Calculated properties

Calculations on splitting of chemisorbed NH3 into adsorbed NH2 and a hydrogen adatom on Si-terminated Mo5Si3(110) with harmonic transition-state theory on rev-vdW-DF2 (remark: this method missed its lab check on barriers) yield a log10 of the forward rate constant in s⁻¹ (200 °C) of 4.2, a log10 of the forward rate constant in s⁻¹ (300 °C) of 5.6, a log10 of the forward rate constant in s⁻¹ (400 °C) of 6.5, a log10 of the backward rate constant in s⁻¹ (300 °C, per site at unit coverages) of -1.8 and a log10 of the reaction probability per collision from the gas (300 °C) of -2.6. Calculations on the reaction Ti(CH3NCH2)(N(CH3)2)Cl2* → Ti(N(CH3)2)Cl2* + CH3NCH2* on Si-terminated C49-TiSi2(021) (axes a < c < b) with harmonic transition-state theory on r2SCAN+rVV10//rev-vdW-DF2 (remark: the same calculation in rev-vdW-DF2 missed its lab check on barriers) yield a log10 of the forward rate constant in s⁻¹ (200 °C) of 4.9, a log10 of the forward rate constant in s⁻¹ (300 °C) of 6.4, a log10 of the forward rate constant in s⁻¹ (400 °C) of 7.4 and a log10 of the backward rate constant in s⁻¹ (300 °C, per site at unit coverages) of 7.3.